Simulation summary

r2SCAN run on RhNaRb2Cl6 (P-3m1, #164) finished: volume = 28 Å³ per atom